Computed values

DFT (r2SCAN) run on V_O–N complex near the a-Al2O3/a-In3GaZn2O8 interface, in the amorphous In3GaZn2O8, 6.7 Å away from interface 2 (remark: one site in one model; the glass itself may hold the carrier; includes a wider rearrangement of the stack; the same calculation in HSE06 missed its lab check) finished: (+1/-1) charge transition level above the VBM of amorphous In3GaZn2O8 = 1.04 eV
detailed balance with unit sticking on r²SCAN+rVV10//rev-vdW-DF2 run on Co/Si-terminated CoSi2(110) with adsorbed PH3 (remark: the same calculation in rev-vdW-DF2 missed its lab check on binding energies) finished: log10(k_des/s⁻¹) at 200 °C = 0.6, log10(k_des/s⁻¹) at 300 °C = 3.1, log10(k_des/s⁻¹) at 400 °C = 4.9
RPBE//rev-vdW-DF2 run on Ni(CH2CHCH) on the Al-precovered (12.8 atoms nm⁻²), Al/Ni-terminated NiAl(110) surface, A = 0.94 nm² (remark: the same calculation in rev-vdW-DF2 missed its lab check on clean surfaces) finished: formation energy w.r.t. Ni(s) + CH4(g) + H2(g) = 3.35 eV, E_ads − E_ads(clean surface), positive if weaker = -1.50 eV
ωB97M-V without VV10//ωB97X-D3(BJ) run on gaseous CoCp(OH2), name: aqua(cyclopentadienyl)cobalt (remark: not checked against measurements) finished: isotropic static electronic polarizability = 13.1 Å3
ωB97M-V//ωB97X-D3(BJ) run on gas-phase dissociation pyrazole⁺ → C3H3N2⁺ (SMILES C1=C[N]N=C1) + H (remark: not checked against measurements) finished: energy of dissociation at 0 K = 4.97 eV
ωB97M-V/C-PCM//B3LYP-D4 run on hydrolytic Si–O bond scission of Si(CH3)3-OSi(CH3)3 by H3O⁺ in aqueous acid, explicit solvation by 3 extra waters, 1 molar etchant, direct channel, not via an adduct (remark: this method missed its lab check; a structure keeps a stray imaginary mode; probably too high, as the hydronium must stay beside the bond) finished: effective activation Gibbs energy at 25 °C (maximum rise above the lowest preceding minimum, reactants included) = 87.1 kJ/mol, log₁₀(k_TST/s⁻¹) per bond (25 °C, [etchant] = 1 M) = -2.5
B2GP-PLYP-D3(BJ)//ωB97X-D3(BJ) run on gas-phase dissociative ionization e⁻ + IrCp(py) → IrCp⁺ + pyridine + 2 e⁻, py: pyridine (remark: not checked against measurements) finished: reaction threshold energy from thermochemistry at 0 K = 10.25 eV
rev-vdW-DF2 run on reaction AlH(N(CH3)2)* → Al(N(CH3)2)* + H* on Al-terminated γ-TiAl(110) (remark: this method puts whole depositions too far uphill) finished: ΔE_rxn (species adsorbed separately) = -0.07 eV
r²SCAN+rVV10 run on amorphous Al2O3 with 7.2 OH/nm², reaction O-H* + MoCp2H2 → O-MoH2(C5H5)* + CpH (MoCp2H2 = bis(cyclopentadienyl)dihydridomolybdenum), supercell area of 1.11 nm² (remark: one patch of a glass that a learned potential made; the slab has a lower form) finished: bond distance of the new Mo-O bond in the final state = 1.80 Å
r²SCAN+rVV10//rev-vdW-DF2 run on the reaction Ru(Me-amd)* + O* → Ru* + CH3NC(CH3)(O)NCH3* on Ru(10-11), Me-amd: N,N'-dimethylacetamidinate (remark: this method puts whole depositions too far uphill) finished: ΔE_rxn (species adsorbed separately) = 0.91 eV
DFT (r2SCAN) run on orthorhombic lutetium monosilicide in #63, Si-on-Lu antisite (Si_Lu) finished: relaxation volume in a 96-site supercell = -0.1 Å3, Bader charge on the Si antisite = -0.53 e
ωB97M-V//ωB97X-D3(BJ) run on the gas-phase dissociation 4-CF3C6H4NH2⁺ → C7H4F3⁺ (SMILES FC(F)(F)c1cc[c]cc1) + NH2, parent molecule: 4-(trifluoromethyl)aniline (remark: not checked against measurements) finished: energy of dissociation at 0 K = 5.09 eV
r²SCAN+rVV10 run on Ti-substituted Pca2₁ ZrO2, 12.5% of cation sites, (001)-oriented film at +2% biaxial strain, single Zr28Ti4O64 special quasirandom structure (remark: not checked against measurements; the polar phase is strongly distorted) finished: one third of the trace of the static dielectric tensor at fixed strain = 38.7, out-of-plane static dielectric constant at fixed strain = 48.6, one third of the trace of the optical dielectric tensor = 5.19, static dielectric constant along the long a axis at fixed strain = 23.2, strain-clamped static dielectric constant ε_bb = 44.5, low-frequency dielectric constant along [001], the polar axis, at constant strain = 48.6
ωB97M-V/C-PCM//B3LYP-D4 run on aqueous reaction with reactants H2O and SiF2(OH)(OSiF3) and products SiF3(OH) and SiF2(OH)2, 1 M undissociated species in pure water, implicit solvent only (remark: checked against only a few measurements) finished: ΔG_rxn at 25 °C = -10.4 kJ/mol
DFT (r2SCAN) run on interstitial hydrogen in low-density amorphous InGaZnO4 (5.24 g/cm³), 168-atom model no. 2 (remark: a learned potential made the glass; the activation energy is too high, to judge by measurements) finished: activation energy for long-range migration out of the deepest trap site, charge +1 = 1.14 eV
r²SCAN+rVV10//rev-vdW-DF2 run on IrH(CO)3* → Ir(CO)3* + H* on Al/Ir-terminated IrAl(110) (remark: this method puts whole depositions too far uphill) finished: ΔE_rxn (species adsorbed separately) = -0.64 eV